Calculated properties

1. TaMoIr2Co4 (Cmmm): DFT (PBEsol) volume 12.5 Å³/atom
2. Pb3Se4 (C2/m): DFT (r2SCAN) volume 30.5 Å³/atom